Calculated properties

Calculations on orthorhombic Ca2In2O5 (space group Pnma) with DFT-HSE06 yield a theoretical minimum direct band gap of 2.71 eV, a theoretical E_g^SOC of 2.71 eV, a ρ of 5.06 g cm⁻³ and a decomposition energy ΔE_d (compound minus competing phases) of 55 meV/atom. With strained cells' levels (r2SCAN, without spin-orbit coupling), we obtain for rhombohedral CdGaPS (space group R3m) a conduction-band deformation potential of 7.1 eV. With DFT-HSE06, we obtain for double perovskite NaBa2ReO6 a theoretical minimum direct band gap of 3.35 eV. With DFT-r2SCAN, we obtain for the (121) surface of Y4NiS3 (space group P2/c) (no spin) a surface energy σ of 0.82 J/m2. With a model fitted to full electron-phonon transport (PBEsol, on bands fitted to HSE06's), we obtain for monoclinic HgCd2S3 (space group Cc) an optimized power factor S²σ for electron doping (directional mean, model calibrated on full matrix elements) of 4.7 μW/(cm K²). With vdW-DF-cx, we obtain for trigonal InSiTe3 (space group P-31m) a theoretical E_gap of 0.20 eV. With r2SCAN+U, we obtain for rhombohedral GaCr(BO3)2 (space group R-3) a ρ of 4.61 g cm⁻³ and a decomposition energy ΔE_d (compound minus competing phases) of 0 meV/atom. Calculations on the (110) surface plane of tetragonal RbNbO3 (space group P4mm) with DFT-r2SCAN yield a VBM depth below vacuum of 6.28 eV. With r2SCAN+U, we obtain for orthorhombic CaPrCrO4 (space group Cmc2_1) (remark: 4f moments left out) a magnetic moment per atom of 0.00 μB per atom. With DFT-r2SCAN, we obtain for tetragonal Zr2Ni2In (space group P4/mbm) a ρ of 8.04 g cm⁻³, a decomposition energy ΔE_d (compound minus competing phases) of -65 meV/atom, an atomisation energy per atom of 5.16 eV/atom and an electronic DOS g(E_F) of 0.56 per eV per atom. Calculations on the (112) surface plane of tetragonal MgIn2GeN4 (space group I-42m) with DFT-r2SCAN (remark: may be polar) yield a surface energy σ of 2.14 J/m2. With strained cells' stresses (r2SCAN+rVV10), we obtain for orthorhombic BaCu2Se2 (space group Pnma) a longitudinal elastic stiffness given to AMSET of 111 GPa. With DFT-r2SCAN, we obtain for hexagonal ErV3Co3Sn6 (space group P6mm) a V/N of 17.5 Å3/atom. With the Boltzmann equation for a metal (r2SCAN, scaled by Ziman's formula, with PBEsol's spin-orbit correction), we obtain for orthorhombic Pd2PtAg (space group Cmmm) a phonon-limited resistivity at 77 K from the Ziman formula (r2SCAN, including any spin-orbit correction) of 2.18 μΩ·cm. With DFT-r2SCAN, we obtain for hexagonal SrIn2 (space group P6_3/mmc) a ρ of 5.90 g cm⁻³, a decomposition energy ΔE_d (compound minus competing phases) of -101 meV/atom, an atomisation energy per atom of 2.82 eV/atom and an electronic DOS g(E_F) of 0.11 per eV per atom. With DFT-r2SCAN, we obtain for Ba2SmSbO6 (space group Fm-3m) a rigidity modulus of 77 GPa and a tensile modulus of 196 GPa. Calculations on cubic Cu4(SO4)Te (space group P2_13) with MS2 yield a theoretical E_gap of 0.60 eV. With DFT-r2SCAN, we obtain for orthorhombic PtSiSb (space group Pbca) a ρ of 9.79 g cm⁻³, a decomposition energy ΔE_d (compound minus competing phases) of -23 meV/atom and an atomisation energy per atom of 4.82 eV/atom. With r2SCAN+rVV10, we obtain for rhombohedral Bi4Te3Se3 (space group R3m) a ρ of 7.56 g cm⁻³, a decomposition energy ΔE_d (compound minus competing phases) of 1 meV/atom and an atomisation energy per atom of 2.95 eV/atom. With DFT-r2SCAN, we obtain for monoclinic Zn2Si2As3P (space group C2) a r2SCAN λ_ep at a hole doping of 0.1 h⁺/atom of 0.47, a logarithmic average phonon frequency ω_log at 0.1 holes per atom in r2SCAN of 17.5 meV, a superconducting critical temperature T_c at a hole doping of 0.1 per atom (anisotropic theory, r2SCAN) of 1.7 K and a superconducting critical temperature T_c at a hole concentration of 0.1 per atom in r2SCAN of 1.6 K. With a learned potential, harmonic, on a structure that the potential relaxed and DFT didn't, we obtain for triclinic Li4Mn2Ti3V3O16 (space group P1) a wavenumber of the lowest-lying q = 0 optical phonon computed with an ML potential (negative for an unstable mode) of 69 1/cm, a highest zone-centre mode wavenumber from an ML force field neglecting LO/TO splitting of 829 1/cm, a lowest phonon frequency at cell-doubling wavevectors from a machine-learning potential (negative if imaginary) of 46 1/cm, a frequency of the most unstable phonon mode with a machine-learned interatomic potential (negative, or 0 if all modes are stable) of 0 1/cm, a MLIP maximum phonon frequency of 830 1/cm and a mean phonon frequency ⟨ω⟩ (MLIP) of 402 1/cm. With DFT (LDA), we obtain for monoclinic InGa2Te3 (space group C2/m) a theoretical E_gap of 0.71 eV. With DFT-r2SCAN, we obtain for the (001) surface of FePd4 (space group I4/m) a surface energy σ of 1.75 J/m2. With DFT-r2SCAN, we obtain for the (102) surface plane of famatinite-type InGa3P4 a surface energy σ of 0.84 J/m2.